## trigonal MoZrSi₂C₄ in P3m1, No. 156
r²SCAN results
remark: doubtful: the cell is unstable against strain in DFT
elastic stiffness coefficient c11: 320.2 GPa
elastic stiffness coefficient c12: 118.0 GPa
elastic stiffness coefficient c13: 120.2 GPa
elastic stiffness coefficient c33: 362.1 GPa
elastic stiffness coefficient c44: -8.36 GPa

## KHCl2 in R-3m
BEEF-vdW results
elastic stiffness coefficient c11: 13.00 GPa
elastic stiffness coefficient c12: 8.98 GPa
elastic stiffness coefficient c13: 11.34 GPa
elastic stiffness coefficient c33: 27.38 GPa
elastic stiffness coefficient c44: -0.05 GPa

## trigonal BiSnPd₂Au in P3m1, No. 156
MACE-MPA-0 (machine-learned potential) results
elastic stiffness coefficient c11: 50.99 GPa
elastic stiffness coefficient c12: 58.48 GPa
elastic stiffness coefficient c13: 48.76 GPa
elastic stiffness coefficient c33: 61.98 GPa
elastic stiffness coefficient c44: 15.81 GPa

## rhombohedral PbBaBr in R3̄m, No. 166, cell parameters taken from BaPbI
vdW-DF3-opt1 results
elastic stiffness coefficient c11: 30.38 GPa
elastic stiffness coefficient c12: 11.76 GPa
elastic stiffness coefficient c13: -2.16 GPa
elastic stiffness coefficient c33: -9.15 GPa
elastic stiffness coefficient c44: 3.33 GPa

## rhombohedral Mo₄Nb₂V in R3m, No. 160
PET-OMAD-S (machine-learned potential) results
elastic stiffness coefficient c11: 281.4 GPa
elastic stiffness coefficient c12: 155.1 GPa
elastic stiffness coefficient c13: 155.5 GPa
elastic stiffness coefficient c33: 323.9 GPa
elastic stiffness coefficient c44: 7.31 GPa

## tetragonal TlNa₂PSe₄ in I4̄2m, No. 121
PBEsol results
remark: doubtful: the cell is unstable against strain in DFT
elastic stiffness coefficient c11: 43.48 GPa
elastic stiffness coefficient c12: 17.38 GPa
elastic stiffness coefficient c13: 13.79 GPa
elastic stiffness coefficient c33: 27.85 GPa
elastic stiffness coefficient c44: 0.83 GPa

## tetragonal Pb₂GaIn₉ in P4/mmm, No. 123
PET-OMat-S (machine-learned potential) results
remark: doubtful: it relaxed to a cell whose proportions differ from the given one's by over 8%
elastic stiffness coefficient c11: 30.87 GPa
elastic stiffness coefficient c12: 36.00 GPa
elastic stiffness coefficient c13: 33.00 GPa
elastic stiffness coefficient c33: 35.75 GPa
elastic stiffness coefficient c44: 2.24 GPa

## tetragonal Nb₂RuCu in P4/mmm, No. 123
PET-OMat-S (machine-learned potential) results
elastic stiffness coefficient c11: 175.8 GPa
elastic stiffness coefficient c12: 222.8 GPa
elastic stiffness coefficient c13: 184.2 GPa
elastic stiffness coefficient c33: 199.9 GPa
elastic stiffness coefficient c44: 60.88 GPa